Simulation summary

Formula & Symmetry & Method & Result \\
\hline
LaPd$_2$Ag$_3$ & P6/mmm & r2SCAN & avg. Bader charge (La) 1.64 e; avg. Bader charge (Pd) -0.53 e; avg. Bader charge (Ag) -0.19 e \\
C8H15AlN4O8P2 & P-1 & r2SCAN+rVV10 & avg. Bader charge (Al) 2.59 e; avg. Bader charge (C) 0.48 e; avg. Bader charge (P) 3.89 e; avg. Bader charge (O) -1.59 e; avg. Bader charge (N) -1.37 e; avg. Bader charge (H) 0.27 e \\